Simulation summary

r²SCAN+rVV10 gives orthorhombic CaPdBi (Pnma, No. 62) a bulk elastic modulus of 69 GPa.